First-principles data

Within r2SCAN+rVV10, a B atom (bonded to 3 Cl, and to As of the surface) of intact adsorbed BCl3 on bare GaAs(110) surface (at a coverage of 0.74/nm²) is found to have a shortest bond length B-Cl of 1.80 Å, a longest bond length B-Cl of 1.90 Å, a bond length B-As (to the surface) of 2.13 Å and a height above the adsorbate-free surface's top heavy atom of 1.4 Å.